First-principles data

With PET-MAD-S 1.6+D3(BJ) (machine-learned potential), we obtain for a 2D slab of Hf1 Se8 Sn2 Zr1 an energy of mixing from ZrSnSe4 and HfSnSe4 as such sheets of -0.723 meV/atom.